Simulation summary

| compound | functional | shortest bond from adsorbate C to surface Ru [Å] | longest C-C bond length within the adsorbate [Å] | C-H bond length within the adsorbate [Å] |
|---|---|---|---|---|
| CH3CC on the (10-15) surface of ruthenium | rev-vdW-DF2 | 2.04 | 1.51 | 1.10 |